Simulation summary

* CaAl2Ge2 (P-3m1, No. 164): the RPA on formation and cohesion (on r2SCAN's orbitals) cohesive energy by the RPA 3.61 eV per atom, formation energy by the RPA -0.468 eV per atom